{"compound": "ScTaS4", "space_group": "P2/m", "system": "sheet, 2 layers", "method": "HSE06+D3", "average nearest-neighbor distance [Å]": 2.451, "separation of the outermost nuclei along the surface normal [Å]": 8.832, "mean interlayer distance [Å]": 5.967}
{"compound": "Ta2Mo3", "space_group": "P4/mmm", "system": "(101) surface, 12.5 Å film", "method": "DFT (r2SCAN)", "average nearest-neighbor distance [Å]": 2.678, "film thickness (nucleus to nucleus) [Å]": 11.64, "shortest nearest-neighbor distance [Å]": 2.477}
{"compound": "CaTl3", "space_group": "Pm-3m, no. 221", "system": "(111) surface, 11.0 Å thick film", "method": "DFT (r2SCAN)", "average nearest-neighbor distance [Å]": 3.343, "film thickness (nucleus to nucleus) [Å]": 8.557, "shortest nearest-neighbor distance [Å]": 3.324}
{"compound": "iron diboride", "system": "(10-10)-oriented film, thickness ≈ 10 Å, Co substituted for the outermost Fe", "method": "DFT-PBEsol", "average nearest-neighbor distance [Å]": 1.834, "separation of the outermost nuclei along the surface normal [Å]": 7.766, "nearest-neighbor distance between a substituted site and the rest of the film [Å]": 1.990}
{"compound": "Ru2AuAl3", "space_group": "P4/mmm", "system": "(110) surface, 8.7 Å film", "method": "DFT (r2SCAN)", "average nearest-neighbor distance [Å]": 2.544, "film thickness (nucleus to nucleus) [Å]": 6.828, "shortest nearest-neighbor distance [Å]": 2.436}
{"compound": "Sr2FeO3Br", "space_group": "P4/nmm, no. 129", "system": "2D form, N = 2 layers", "method": "r²SCAN+D3(BJ)", "average nearest-neighbor distance [Å]": 2.271, "separation of the outermost nuclei along the surface normal [Å]": 27.92, "mean interlayer distance [Å]": 15.22}
{"compound": "K2PtAs2", "space_group": "Cmcm, no. 63", "system": "(100) surface, 6.3 Å thick film", "method": "DFT (r2SCAN)", "average nearest-neighbor distance [Å]": 2.755, "film thickness (nucleus to nucleus) [Å]": 5.136, "shortest nearest-neighbor distance [Å]": 2.442}
{"compound": "Sc2Hf2N3", "space_group": "C2/m, no. 12", "system": "(001) surface, 10.8 Å thick film", "method": "DFT (r2SCAN)", "average nearest-neighbor distance [Å]": 2.189, "film thickness (nucleus to nucleus) [Å]": 9.304, "shortest nearest-neighbor distance [Å]": 2.175}